First-principles data

Task: estimate the rev-vdW-DF2 result for the reaction Ti(C6H6)* → Ti(cyclo[CCHCHCHCHCH])* + H* on Al-terminated γ-TiAl(110) (remark: this method missed its lab check).
Answer: activation barrier from the adsorbed reactant 1.83 eV

Task: estimate the RPBE//rev-vdW-DF2 result for the reaction cyclo[CH2CH2CH2CHCHCH]* → chd* + H* on Mo(321) (chd: 1,3-cyclohexadiene).
Answer: activation barrier from the adsorbed reactant 0.46 eV

Q: What does RPBE//rev-vdW-DF2 give for the elementary reaction SiI4* → SiI3* + I* on Si-terminated MoSi2(112) (tetragonal phase) at a preadsorbed Si coverage of 7.3 nm⁻² (in-plane cell area 1.24 nm²) (remark: the search may have missed a lower arrangement of the layer; the reactant is unbound in this method, so this means little)?
A: The activation barrier from the adsorbed reactant is 0.59 eV.

Task: estimate the r²SCAN+rVV10//rev-vdW-DF2 result for NH2* → NH* + H* on Rh(111) (remark: the same calculation in rev-vdW-DF2 missed its lab check; the slab's lower magnetic state isn't used).
Answer: activation barrier from the adsorbed reactant 0.91 eV

Q: What does optB88-vdW//rev-vdW-DF2 give for the reaction Ti(N(CH3)2)4* → Ti(CH3NCH2)(N(CH3)2)3* + H* on Si-terminated TiSi(210) (axes b < c < a) (remark: the same calculation in rev-vdW-DF2 missed its lab check)?
A: The activation barrier from the adsorbed reactant is 0.75 eV and the energy of the transition state relative to the gas-phase reactant is -1.30 eV.

Q: What does r²SCAN+rVV10//rev-vdW-DF2 give for the reaction chain-C6* → CCCC* + C2* on Si-terminated Mo3Si(110) (chain-C6: a chain of bare carbon atoms) (remark: the same calculation in rev-vdW-DF2 missed its lab check)?
A: The activation barrier from the adsorbed reactant is 1.17 eV.

Q: What does rev-vdW-DF2 give for the surface reaction SiClCH3* → SiCH3* + Cl* on the Si-terminated PtSi(011) surface (axes b < a < c) (remark: this method missed its lab check)?
A: The activation barrier from the adsorbed reactant is 0.32 eV.

Task: estimate the RPBE//rev-vdW-DF2 result for the surface reaction SiIOCH3_ads → CH3O_ads + SiI_ads on TaSi2(10-12), Si termination (remark: a pose with a barely broken bond is lower; the top lies below the separated reactants or products).
Answer: activation barrier from the adsorbed reactant -0.01 eV